DFT results

Task: estimate the ωB97M-V//ωB97X-D3(BJ) result for the dissociation of GeCl(NH2)3⁻ into Ge(NH2)3⁻ and Cl in the gas phase (remark: not checked against measurements).
Answer: dissociation energy D_0 2.82 eV

Task: estimate the r2SCAN+rVV10 result for rock salt-type Al0.67Sc0.33N:Ga (33.3% of cations) (zero external stress, random alloy modelled by one Sc16Al16Ga16N48 SQS).
Answer: effective coordination number of N 5.8 and d_mean(N), bond length 2.122 Å

Task: estimate the r2SCAN+rVV10 result for the reaction [C6H5N]H* + InMe3 → [C6H5N]InMe2* + CH4 (InMe3 = trimethylindium) at a full inhibitor layer of aniline (bound by aniline → C6H6N* + ½ H2; 2.6 per nm²) on clean molybdenum (110) surface (simulation cell cross-section 1.54 nm²) (remark: not checked against measurements).
Answer: apparent barrier (transition state vs. separated reactants) 0.61 eV, activation energy from the adsorbed state 1.42 eV, ΔE_rxn (separated reactants → adsorbed products) -1.00 eV and E(separated products) − E(separated reactants) -0.81 eV

Q: What does r2SCAN ΔSCF on r2SCAN+rVV10 geometries give for an S atom (bonded to H and C) of gaseous butanethiol (BuSH) (one molecule in free space)?
A: The S 2p3/2 binding energy (referenced to the vacuum level, calibrated to one measured line) is 169.04 eV, the S 2p3/2 binding energy shift relative to S bonded to 2 H in gas-phase H2S is -1.16 eV, the ΔBE_initial(S 2p3/2) vs. S bonded to 2 H in H2S(g) is -0.46 eV and the S 2p3/2 core-level shift minus its initial-state part, relative to S bonded to 2 H in gas-phase H2S is -0.70 eV.

Q: What does scalar-relativistic r2SCAN give for a neutral P atom interacting with a neutral Hg atom in vacuum (lowest-energy spin-unrestricted solution found)?
A: The number of unpaired electrons (nα − nβ) at r = 2 Å is 1, the number of unpaired electrons (nα − nβ) at r = 2.2 Å is 3, the number of unpaired electrons (nα − nβ) at r = 2.4 Å is 3 and the number of unpaired electrons (nα − nβ) at r = 2.6 Å is 3.

Q: What does hybrid DFT (HSE06) give for Si on Ga's site next to a vacancy of Ga in wurtzite GaN in P63mc (charge 0, spin 1, about C1 symmetry, nucleus: Ga with 4 N at 1.93 to 1.95 Å, 3.89 Å from the atom with the most spin) (remark: the ground state is unsure; the isotropic part lacks core polarization)?
A: The ⁶⁹Ga principal hyperfine coupling constant (smallest in magnitude) is -44.8 MHz, the intermediate-magnitude principal value of the ⁶⁹Ga hyperfine tensor is -49.3 MHz and the largest-magnitude principal value of the ⁶⁹Ga hyperfine tensor is -50.8 MHz.

Task: estimate the r2SCAN-D4/SMD//B3LYP-D4 with 12 explicit outer waters result for the reaction [RuF(H2O)5]²⁺(aq) + F⁻(aq) ⇌ [RuF2(H2O)4]⁺(aq) + H2O (remark: the same calculation in ωB97M-V/SMD missed its lab check; the method's mean absolute error on like measurements is 1.9 log units).
Answer: base-10 logarithm of the binding constant K at 25 °C 2.0

Q: What does r2SCAN+rVV10 give for one CO molecule in densified amorphous SiO2 (at one cell's lowest site, centred 2.56 Å from the nearest atom of the undisturbed glass, closest contact C to O 2.69 Å, at rest) (remark: the glass is a bond-switching model)?
A: The highest harmonic vibrational wavenumber of the guest in the rigid glass is 2180 cm-1, the 2nd largest harmonic wavenumber of the guest species with the host immobilized is 240 cm-1, the harmonic vibrational frequency of the guest's 3rd highest mode with the glass atoms frozen is 210 cm-1, the ω_harm of the guest (4th highest mode, fixed host) is 180 cm-1, the ω_harm of the guest (5th highest mode, fixed host) is 150 cm-1 and the ω_harm of the guest (6th highest mode, fixed host) is 80 cm-1.

Task: estimate the optB88-vdW//rev-vdW-DF2 result for CHCHCHCC/NbSi2(10-12) (Si-terminated) (remark: the same calculation in rev-vdW-DF2 missed its lab check).
Answer: ΔE_form (ref. CH4(g) and H2(g)) 5.04 eV

Q: What does r2SCAN+rVV10 give for a surface O atom (bonded to 2 Al, and to Al of the adsorbate; accepting an H bond from O; level with the adsorbate-free surface's top heavy atom) beside the adsorbed product of the step O-H* + AlMe2(OiPr) → O-AlMe(OiPr)* + CH4 on hydroxylated α-Al2O3(0001), with 15.3 bridging OH per nm² (coverage 0.73 per nm²) (remark: the product may have lower forms)?
A: The shortest O-Al bond distance is 1.80 Å, the largest bonded O–Al distance is 1.90 Å, the surface–adsorbate O–Al bond length is 1.77 Å and the length of the hydrogen bond accepted from oxygen, measured between H and the acceptor is 2.22 Å.

Q: What does DFT (r2SCAN) give for As on S's site in zinc-blende ZnS in F-43m (remark: this charge state isn't settled)?
A: The net atomic charge of As from Bader analysis, defect charge state +1 is -0.45 e.

Q: What does r2SCAN+rVV10 with PBEsol's Born charges and ε∞ give for perovskite-structured BaSnO3 ((110) film at 0% biaxial strain, space group Pm-3m, pseudocubic axes a ≤ b, single domain at 0 K and fixed strain) (remark: not checked against measurements)?
A: The out-of-plane dielectric constant between fields of ±1 MV/cm is 18.2, the out-of-plane ΔP at 1 MV/cm is 1.52 μC/cm2 and the out-of-plane energy storage density at 1 MV/cm is 0.76 J/cm³.

Task: estimate the DFT (r2SCAN) result for the Ta atom at the [1-210]-axis symmetric tilt grain boundary on the (10-11) plane of hcp Ru (Ru-site substitution, d = 2.3 Å from the GB plane, GB area per solute 0.66 nm²) (remark: this method missed its lab check).
Answer: segregation energy relative to a substitutional site in bulk Ru (negative = favorable segregation) -0.11 eV

Q: What does hybrid DFT (HSE06) give for a H interstitial (H_i) in silicon (Si) (charge 0, spin 1/2, about D3d symmetry, nucleus: H with 2 Si at 1.62 Å, part of the defect, 1.62 Å from the atom with the most spin) (remark: this charge is never the stable one; probably depends on the cell's size)?
A: The ¹H Fermi contact coupling is -42.9 MHz, the electron–nuclear dipolar coupling A_dip of ¹H (A∥ = A_iso + 2A_dip) is 10.6 MHz, the spin-up minus spin-down electron count in the atom's Voronoi cell is 0.065 electrons, the s-orbital spin population in the atom's PAW sphere is -0.010 electrons and the atomic p spin population ρp (PAW sphere) is 0.006 electrons.

Task: estimate the DD-RSH-CAM result for a Zn interstitial (Zn_i) in c-boron nitride.
Answer: minimum Zn–N interatomic distance in charge state +2 1.74 Å

Q: What does DFT-PBEsol give for B at the Σ9 (114)[1-10] symmetric tilt grain boundary in bcc W (one solute atom per 0.85 nm²) (remark: the same calculation in r2SCAN missed its lab check)?
A: The ΔE_seg for the lowest-energy segregation site, bulk W interstitial reference (negative = attractive) is -4.15 eV.

Task: estimate the hybrid DFT (HSE06) result for the W adatom defect in free-standing monolayer MoTe2 (2H phase) (remark: a charge is only barely stable).
Answer: stable charge state at midgap Fermi level 0.00 e, maximum stable charge state 1 e and lowest stable charge state -1 e

Q: What does r2SCAN-D4//PBE0-D3(BJ) give for the gas-phase reaction WF5(NHtBu) → WF5 + NHtBu (remark: not checked against measurements)?
A: The BDE at 298 K is 330.0 kJ mol⁻¹.

Task: estimate the r2SCAN+rVV10//rev-vdW-DF2 result for C6H6(ads) on hex. MoSi2(10-11) (Si-term.) (remark: the same calculation in rev-vdW-DF2 missed its lab check on binding energies).
Answer: adsorption free energy in the harmonic approximation at 200 °C and 10 Pa 0.58 eV, adsorption free energy in the harmonic approximation at 300 °C and 10 Pa 0.79 eV and adsorption free energy in the harmonic approximation at 400 °C and 10 Pa 1.00 eV

Task: estimate the r2SCAN+rVV10 on rev-vdW-DF2 geometries result for single K atom on freestanding 1H-NbS2 monolayer with an S divacancy formed by removing the top and bottom S atoms of one column (remark: this method missed its lab check; noisy, as this method makes the sheet falsely magnetic).
Answer: energy of the transition state for crossing the sheet, with the free atom as zero 0.67 eV and ETS for penetration vs. adatom on the pristine sheet 4.32 eV

Task: estimate the LAK on r2SCAN geometries result for a Ga atom (neighbours O at 1.81, 1.82 and 1.84 Å; H at 1.65 Å; nearest metal In at 3.10 Å; 1.65 Å from the defect) at an O vacancy holding one H (charge +1; as H on metal; the missing O was bonded to 1 In, 1 Ga and 1 Zn; nearest metals Ga at 1.8 Å, In at 2.0 Å, Zn at 2.8 Å, In at 3.4 Å and Zn at 3.7 Å) in amorphous In-Ga-Zn-O (In:Ga:Zn = 5:1:6) (remark: such values missed their lab check; a learned potential made the glass).
Answer: ⁷¹Ga C_Q 13.7 MHz and EFG asymmetry parameter η 0.81

Task: estimate the DFT (r2SCAN) result for Mo substituting for Si at the coincidence interface of tetragonal MoSi2(110) with bcc Ta(110) (substituting on the most compressed Si site, one antisite atom per 1.06 nm², matched at 3:7 surface cells, rotated by 24.7°, Ta strained by 1.4% and -3.1%) (remark: not checked against measurements; an idealized interface, with no sites tried inside the Ta).
Answer: ΔE_seg from a substitutional site in bulk MoSi2 (negative = attractive) -0.72 eV

Q: What does r2SCAN+rVV10 give for the reaction [C4H9N]H* + Hf(NMe2)4 → [C4H9N]Hf(NMe2)3* + HNMe2 (Hf(NMe2)4 = tetrakis(dimethylamido)hafnium) at a full inhibitor layer of butylamine (bound by BuNH2 + OH* → C4H10N* + H2O; 4.2 per nm²) on a-HfO2 slab with 6.7 surface OH per nm² (simulation cell cross-section 1.19 nm²) (remark: one patch of a glass that a learned potential made)?
A: The partial charge of the reacting H atom at the transition state from Bader analysis is 0.46 e and the partial charge of the reacting Hf atom at the transition state from Bader analysis is 2.43 e.

Task: estimate the ωB97M-V//ωB97X-D3(BJ) result for gas-phase Nb⁻ formation from Nb(SH)⁻ by SH elimination (remark: not checked against measurements; a ground state's spin is unsure; an atom's spin-orbit lowering may be too small).
Answer: dissociation energy D_0 3.74 eV

Task: estimate the transition-state theory on optB88-vdW//r2SCAN+rVV10 result for the reaction SiMe3(NMe2) → SiMe3* + NMe2* (SiMe3(NMe2) = (dimethylamino)trimethylsilane) on a-InGaZnO4 slab with 6.9 surface OH per nm² (10 Pa gas pressure, 1.16 nm² cell) (remark: r2SCAN+rVV10 missed its lab check on sticking probabilities; a lower path may exist; one patch of a glass that a learned potential made; the slab has a lower form; with estimated vibrations).
Answer: log10 of the surface reaction rate constant relative to the adsorbed state, k in s⁻¹, T = 250 °C 2.7

Q: What does B2GP-PLYP-D3(BJ)//ωB97X-D3(BJ) give for the gas-phase dissociative electron attachment e⁻ + Mo(NtBu)2Br → Mo(NtBu)2⁻ + Br (remark: not checked against measurements; spin-contaminated)?
A: The thermodynamic threshold (T = 0 K) is 3.16 eV.

Q: What does DFT (r2SCAN) give for a Zn atom (bonded to 4 O; 3.87 Å from the defect) at an O vacancy (charge +2; the missing O was bonded to 1 Ga and 3 Zn; nearest metals Zn at 2.0 Å, Zn at 2.5 Å, Zn at 2.7 Å, Ga at 2.8 Å and Ga at 3.1 Å) in amorphous In-Ga-Zn-O (In:Ga:Zn = 1:3:6) (remark: not checked against measurements; a learned potential made the glass; includes a lasting rearrangement of the glass; without the cell's charged background, about 0.2 eV higher per unit of positive charge; with the core hole its sign may differ)?
A: The initial-state Zn 1s core-level shift (CLS) from the mean Zn binding energy in the defect-free film is -0.09 eV and the initial-state contribution to the Zn 1s binding energy shift, referenced to the same atom with no defect present is -0.08 eV.

Q: What does ωB97M(2)//PBE0-D3(BJ) give for the gas-phase reaction PEt3 + H2O → PEt2(OH) + C2H6 (remark: not checked against measurements; the barrier from the reactants' complex may be much higher)?
A: The one-step barrier height in enthalpy at 298 K with respect to the free reactants is 309.2 kJ mol⁻¹.

Q: What does DFT-PBEsol give for C on O's site in alpha-Ga2O3 in R-3c (charge +4, C relaxed off the site, like an interstitial beside a vacancy)?
A: The C–O distance for the 2 nearest O atoms among the neighbors of C and of its initial site is 1.32 Å, the k_stretch(C–O) for the 2 nearest O neighbouring C or its starting site is 28.8 eV/Å², the C–Ga distance for the 2 nearest Ga atoms among the neighbors of C and of its initial site is 2.82 Å, the k_stretch(C–Ga) for the 2 nearest Ga neighbouring C or its starting site is 0.1 eV/Å², the C···Ga contact distance for the 3rd to 4th closest of the Ga atoms adjacent to C or to its site before relaxation is 3.02 Å and the C–Ga stretching force constant for the 3rd to 4th nearest Ga among the neighbors of C and of its initial site is 0.4 eV/Å².

Q: What does DFT (r2SCAN) give for D022 Al3Ti(112) with one adsorbed Cl atom per cell (surface cell area 110 Å²)?
A: The mean Ti-Cl nearest-neighbour distance for bonds between added atoms and the substrate is 2.25 Å.

Q: What does rev-vdW-DF2 give for the reaction Ti(N(CH3)2)2* → Ti(N(CH3)2)* + N(CH3)2* on Si-terminated C49-TiSi2(021) (axes a < c < b) (remark: this method missed its lab check)?
A: The reaction barrier measured from the adsorbed reactant is 0.35 eV.

Task: estimate the PBE0-D3(BJ)//ωB97X-D3(BJ) result for the gas-phase dissociative ionization e⁻ + Ti(NHMe)(OMe)3 → Ti(NHMe)(OMe)2 + OCH3⁺ (rearranged) + 2 e⁻ (remark: not checked against measurements).
Answer: thermodynamic threshold (T = 0 K) 11.26 eV